DFT results

Sr2NbN3 (C2/c) / sX-LDA / calculated smallest direct gap 3.041 eV